compound, space group, case, functional, remark, volume [Å^3/atom]
LaInTe2, R3m, +2% uniaxial strain along [11-20], GGA-PBEsol, -, 36
Ca4LaY3Zn4, Cm, -, GGA-PBEsol, doubtful: it relaxed to a cell whose proportions differ from the given one's by over 8%, 27